DFT results

Task: estimate the B3LYP-D4/C-PCM with no outer waters result for [ZnCl(H₂O)₅]⁺(aq) (geometry: octahedral, multiplicity: 1).
Answer: maximum harmonic vibrational wavenumber 3830 cm⁻¹

Task: estimate the B3LYP-D4/C-PCM with no outer waters result for [Cu(NH₂OH)₂(H₂O)₄]²⁺(aq) (octahedral, doublet, ligand bound by 1 O on N and 1 amine N, protonated at O on N and amine N; ligand, in any protonation state: hydroxylamine).
Answer: maximum harmonic vibrational wavenumber 3843 cm⁻¹

Task: estimate the B3LYP-D4/C-PCM with no outer waters result for aqueous [TiBr(OH)3(H2O)2] (distorted octahedral, singlet).
Answer: maximum harmonic vibrational wavenumber 3813 cm⁻¹

Q: What does B3LYP-D4/C-PCM with no outer waters give for [Ru(HO₂)₂(H₂O)₄]²⁺(aq) (octahedral, singlet, ligand bound by 2 O, protonated at O ×2; ligand, in any protonation state: peroxide)?
A: The maximum harmonic vibrational wavenumber is 3781 cm⁻¹.

Q: What does B3LYP-D4/C-PCM with no outer waters give for the water-solvated [PO(OH)₃] complex (singlet with a tetrahedral ligand arrangement)?
A: The maximum harmonic vibrational wavenumber is 3746 cm⁻¹.

Q: What does B3LYP-D4/C-PCM with no outer waters give for the C₅H₈NO₄ monoanion in an aqueous medium (singlet, protonated at amine N; ligand, in any protonation state: L-glutamate)?
A: The maximum harmonic vibrational wavenumber is 3516 cm⁻¹.

Task: estimate the B3LYP-D4/C-PCM with no outer waters result for aqueous C6H22N4⁴⁺ (singlet, protonated at amine N ×4; ligand, in any protonation state: triethylenetetramine).
Answer: maximum harmonic vibrational wavenumber 3484 cm⁻¹

Q: What does B3LYP-D4/C-PCM with no outer waters give for the water-solvated [Y(OH)₃(H₂O)₄] complex (capped octahedral, singlet)?
A: The maximum harmonic vibrational wavenumber is 3839 cm⁻¹.

Task: estimate the B3LYP-D4/C-PCM with no outer waters result for [In(C₂H₄NO₂)(OH)(H₂O)₃]⁺(aq) (distorted octahedral, singlet, ligand bound by 1 amine N and 1 carboxyl O; ligand, in any protonation state: glycinate).
Answer: maximum harmonic vibrational wavenumber 3811 cm⁻¹

Q: What does B3LYP-D4/C-PCM with no outer waters give for aqueous [WF7(OH)]²⁻ (dodecahedral, singlet)?
A: The maximum harmonic vibrational wavenumber is 3753 cm⁻¹.

Task: estimate the B3LYP-D4/C-PCM with no outer waters result for the water-solvated [Ti(C₂O₄)(OH)₂(H₂O)₂] complex (distorted octahedral, singlet, ligand bound by 2 carboxyl O; ligand, in any protonation state: oxalate).
Answer: maximum harmonic vibrational wavenumber 3830 cm⁻¹

Task: estimate the B3LYP-D4/C-PCM with no outer waters result for the water-solvated [ZnCl₂(H₂O)₂] complex (singlet with a tetrahedral ligand arrangement).
Answer: maximum harmonic vibrational wavenumber 3809 cm⁻¹

Q: What does B3LYP-D4/C-PCM with no outer waters give for [Au(OH)₂(H₂O)₂]⁺(aq) (square-planar coordination, spin singlet)?
A: The maximum harmonic vibrational wavenumber is 3748 cm⁻¹.

Task: estimate the B3LYP-D4/C-PCM with no outer waters result for [Fe(NH₃)₃(OH)(H₂O)]⁺(aq) (trigonal bipyramidal, quintet).
Answer: maximum harmonic vibrational wavenumber 3838 cm⁻¹

Task: estimate the B3LYP-D4/C-PCM with no outer waters result for the water-solvated [Pb(C₃H₂O₄)(H₂O)₃] complex (distorted seesaw, singlet, ligand bound by 1 carboxyl O; ligand, in any protonation state: malonate).
Answer: maximum harmonic vibrational wavenumber 3800 cm⁻¹

Q: What does B3LYP-D4/C-PCM with no outer waters give for aqueous [Zn(C2H4N4)(H2O)5]²⁺ (octahedral, singlet, ligand bound by 1 ring N, protonated at ring N; ligand, in any protonation state: 3-amino-1,2,4-triazole)?
A: The maximum harmonic vibrational wavenumber is 3829 cm⁻¹.